Simulation summary

Calculations on Li4CoTiO6 (space group C2, monoclinic) with r²SCAN+U shifted to the HSE06 gap yield an onset of direct absorption at 1 per μm of 3.07 eV, a theoretical onset above band gap of 0.11 eV, an onset of direct absorption at 10 per μm of 3.48 eV, a direct absorption at 589 nm of 0.00 per μm and an efficiency of an ideal solar cell 0.5 μm thick by direct absorption of 3.7 %.
Calculations on Cu2AuF6 (space group C2/c, monoclinic) with r²SCAN shifted to the HSE06 gap yield an onset of direct absorption at 1 per μm of 3.01 eV, a theoretical onset above band gap of 0.18 eV, an onset of direct absorption at 10 per μm of 3.05 eV, a direct absorption at 589 nm of 0.00 per μm and an efficiency of an ideal solar cell 0.5 μm thick by direct absorption of 3.7 %.
With r²SCAN shifted to the HSE06 gap, we obtain for SrLaGaO4 (space group I4mm) an onset of direct absorption at 1 per μm of 5.36 eV, a theoretical onset above band gap of 0.58 eV, an onset of direct absorption at 10 per μm of 6.29 eV, a direct absorption at 589 nm of 0.00 per μm and an efficiency of an ideal solar cell 0.5 μm thick by direct absorption of 0.0 %.
Calculations on K2CaI2Cl2 (space group I4/mmm, tetragonal) with r²SCAN+rVV10 shifted to the HSE06 gap yield an onset of direct absorption at 1 per μm of 5.15 eV, a theoretical onset above band gap of 0.04 eV, an onset of direct absorption at 10 per μm of 5.62 eV, a direct absorption at 589 nm of 0.00 per μm and an efficiency of an ideal solar cell 0.5 μm thick by direct absorption of 0.0 %.